Calculated properties

amorphous InGaZnO$_{4}$ with a low mass density of 5.24 g cm⁻³, Ga atom (bonded to 4 O; 3.33 Å from the defect) at interstitial H (charge -1; as a hydroxyl; nearest metals Zn at 2.4 Å, Zn at 2.5 Å, Zn at 2.6 Å, In at 3.1 Å and Ga at 3.3 Å) by LAK on r2SCAN geometries (remark: such values missed their lab check; a learned potential made the glass; metals trap two of the electrons, and in HSE06 such forms are almost never as stable as charge +1; includes a lasting rearrangement of the glass; the sign means little, as η is near 1) -> ⁷¹Ga NMR quadrupolar coupling parameter C_Q -14.1 MHz